β-gallia (C2/m, no. 12), beryllium–zirconium defect pair (Be(Ga)–Zr(Ga)), charge +1, spin 1/2, on the Ga site with 4 O at a mean 1.84 Å and the Ga site with 6 O at a mean 2.00 Å, about C1 symmetry, nucleus: Zr with 6 O at 2.02 to 2.16 Å, part of the defect, 4.69 Å from the atom with the most spin by DD-PBE0 on HSE06 geometries → ⁹¹Zr quadrupole coupling constant C_Q -29.3 MHz, ∫(ρ↑ − ρ↓) dV over the atom's Voronoi cell 0.000 electrons
hydroxylated α-cristobalite SiO2(101) (single silanols, 4.9 OH/nm²), band of the O-H stretch of hydrogen-bonded OH bonded to Si (the lower in wavenumber of 2 such; one mode per cell) at the reacting site after the step Ge-O-H* + Hf(NMe2)4 → Ge-O-Hf(NMe2)3* + HNMe2 (earlier: GeCl4 binds at O-H and loses Cl as HCl, then H2O replaces the grafted group's Cl with OH, releasing HCl (three times)), A_cell = 1.6 nm² by DFT-PBEsol (remark: not checked against measurements; the product may have lower forms) → absolute IR intensity A per cell (E-field perpendicular to the surface) 230 km/mol
first intermediate formed when aqueous HF cleaves the Si-N bond of the silicon nitride model cluster SiF3-NHSiF3, 3 further explicit waters, etchant at 1 mol/L, associative path; at this point: adduct by ωB97M-V/SMD//B3LYP-D4 → bond order (Wiberg) of the Si–N linkage to the departing fragment 0.71, partial charge on the central Si from IAO population analysis 2.02 e, IAO charge on the leaving N -1.23 e
reaction HI* → H* + I* on Ru(0001) precovered with 1.3 hfac per nm², 1.59 nm² cell, hfac: hexafluoroacetylacetonate by rev-vdW-DF2 (remark: not checked against measurements) → reaction energy for separately adsorbed reactants and products -2.19 eV
aqueous conversion of [Bi(NH3)3(H2O)5]³⁺ (distorted dodecahedral, singlet) to [Bi(NH3)3(H2O)3]³⁺ (octahedral, singlet), balanced with H2O(l) by r2SCAN-D4/SMD//B3LYP-D4 with no outer waters (remark: not checked against measurements) → standard-state Gibbs free energy change (25 °C) -3.0 kJ mol⁻¹
post-reaction adduct of the vapor-phase protonolysis Ta(N(CH3)2)5 + HI → Ta(N(CH3)2)4I + HN(CH3)2, multiplicity: singlet by r2SCAN-D4//ωB97X-D3(BJ) (remark: not checked against measurements) → H(298 K) − ΣH(free reactants, 298 K) -136.6 kJ mol⁻¹
the reaction Mo(CH2CHCHCH2)2* → Mo(CH2CHCHCH2)* + CH2CHCHCH2* on Mo(110) by RPBE//rev-vdW-DF2 (remark: the barrier may be too low, as DFT didn't follow the whole path; the barrier may be far too high, as the path may not begin at the reactant's lowest pose) → activation energy from the adsorbed reactant 0.75 eV
monoclinic zirconium oxide (P21/c, no. 14), nitrogen dopant on an oxygen site (N(O)), on O bonded to 3 Zr at 2.09 Å on average, magnetization 1 μB per cell at charge +4 and 0 μB per cell at charge +3, not the lowest-energy form at charge +4 by DFT-r2SCAN (remark: it has rearranged away from the named sites; one charge is never the lowest (negative U); the spin is unsure; this method missed its lab check) → E(3+/4+) - E_VBM 0.70 eV, E_CBM - E(3+/4+) 3.45 eV